Formula	Symmetry	Case	Theory	Remark	Result	lab value
Tl2O (dithallium oxide)	R-3m	2D sheet, 4 layers	optB86b-vdW	-	E_vac − E_VBM 4.79 eV	-
L12 La3In	Pm-3m	-	SevenNet-0 (machine-learned potential)	-	E_f -0.31 eV per atom	-
MoOS	F-43m	-	PBE	-	maximum local spin moment 1.767 Bohr magnetons	-
delta-hafnium(III) nitride	-	substitutional S on the N site, 1 in 16	r2SCAN	-	average DOS within approximately ±0.4 eV of the Fermi level 0.291 states/eV per atom	-
(001) face-centered cubic elemental rhodium surface	-	9.5 Å film	PBE	-	calculated energy gap 0.00 eV	bulk Rh (Fm-3m): band gap = 0 eV (a metal, no gap)
SrSbSe2F	P4/nmm	2D sheet, 1 layer	r²SCAN+D3(BJ)	-	cleavage energy Ecl 0.51 J m⁻²	-
Nb	Im-3m	(001) surface, 8.2 Å film	CHGNet 0.3.0 (machine-learned potential)	-	surface formation energy 1.96 J m⁻²	Nb (Im-3m): mean surface energy = 2.1 J/m² (high temperature, near melting point)
(010) PbZnO2 surface	P2_1/m	16.5 Å film	HSE06+D3(BJ)	doubtful: the cells may differ in a second way, such as a distortion that only some of them made, so their differences needn't come from the stated change	calculated energy gap 2.74 eV	-
(100) orthorhombic dinickel silicide surface	-	7.4 Å film	PBEsol	-	surface formation energy 2.14 J m⁻²	-
β-bismuth(I) iodide	-	substitutional S on the I site (site 2 of 2), 1 in 12	r²SCAN+D3(BJ)-ATM	doubtful	total spin moment per cell 0.000 Bohr magnetons; maximum local spin moment 0.000 Bohr magnetons	-
(010) Mg2CdHg2S2Te3 surface	Cm	4.4 Å film	r2SCAN	-	E_vac − E_CBM 3.41 eV	-
ZrTiSi2	Pmc21	Nb substituting for Zr (site 2 of 2), 25% Nb	r2SCAN	-	lattice parameter a 3.705 Å; cell length b 10.24 Å; c-axis lattice parameter 6.719 Å; mean distance between the dopant and its 7 nearest neighbours 2.694 Å; relative change in volume per atom -2.075 %	-
Nb2WMo	Cmmm	-	PET-MAD-S 1.6 (machine-learned potential)	-	lowest Γ-point phonon frequency excluding acoustic modes (imaginary reported as negative) 84.33 cm-1	-
(10-10) HfNbAlC surface	P-3m1	8.3 Å film	r2SCAN	doubtful: it includes the strain energy of another functional's geometry	surface formation energy 2.68 J m⁻²	-
Heusler TiRu2Al	Fm-3m	Li substituting for Ru, 1 in 16	PBE	doubtful	average DOS within approximately ±0.4 eV of the Fermi level 0.631 states/eV per atom	-
In3AlGa2N6	P31m	-	r2SCAN	-	harmonic mean of the directional hole effective masses 0.344 m0; VRH shear modulus G 76.79 GPa; VRH Young's modulus 199.1 GPa; maximum zone-centre phonon frequency ω_max of the modelled cell 708.7 cm-1; ΔH_mix relative to InGaN2 (P3m1) and InAlN2 (P3m1) -1.253 meV/atom; isotropic Poisson ratio (VRH) 0.296	-